{"formula": "monoclinic Zr2Ta2WC5", "sg": "Cm", "case": "neutral Vac_Zr (site 1 of 2), 30-atom cell, from the pure elements", "xc": "DFT (PBEsol)", "E_form [eV]": 5.86}
{"formula": "monoclinic PdZrMoSe6", "sg": "Cm", "case": "neutral Vac_Se (site 1 of 6), 27-atom cell, from the pure elements", "xc": "rVV10", "E_form [eV]": 1.18}